- 4H-SiC, substitutional Mo on the Si site (Mo_Si), 4H polytype, charge -1, spin 3/2, on the quasi-cubic site of Si, about Cs symmetry, nucleus: Mo with 4 C at 2.05 to 2.09 Å, part of the defect and with the most spin: r2SCAN on HSE06 geometries (remark: transition-metal guests' couplings missed their lab check; the orbital term is left out, and may be large) ⁹⁵Mo Fermi contact coupling 39.2 MHz, anisotropic ⁹⁵Mo hyperfine constant b (A∥ = a + 2b) -6.56 MHz
- beta-Ga2O3, substitutional Mo on the Ga site (Mo_Ga), charge +2, spin 1/2, on the Ga site with 6 O at a mean 2.00 Å, about Cs symmetry, nucleus: Mo with 6 O at 1.90 to 2.09 Å, part of the defect and with the most spin: PBEsol on HSE06 geometries (remark: transition-metal guests' couplings missed their lab check; the orbital term is left out, and may be large) ⁹⁵Mo Fermi contact coupling 49.6 MHz, anisotropic ⁹⁵Mo hyperfine constant b (A∥ = a + 2b) 33.2 MHz